We ran GW (G0W0@PBEsol) on GeTiO3 (P4mm) and found that its computed minimum vertical band gap is 4.257 eV.
We ran HSE06@PBE on cubic TlAlO2 (Fd-3m, #227) and found that its computed energy band gap is 3.56 eV.
When hexagonal FeSbS2Te2 (P-6m2, #187) is calculated with rev-vdW-DF2, the computed energy band gap is 0.00 eV.
We ran SevenNet-0 (machine-learned potential) on Fe3Co2Ni7 (P-4m2) (+2.4% biaxial strain in the (001) plane, other dimensions held) and found that its strain energy is 14.55 meV atom⁻¹ and its average in-plane normal stress (+ tensile, − compressive) is 8.555 GPa.